Calculated properties

We ran r²SCAN+rVV10 on orthorhombic BaHgSe2 (barium mercury selenide) in Pnma, No. 62 and found that its formation energy from the elements is -1.35 eV per atom.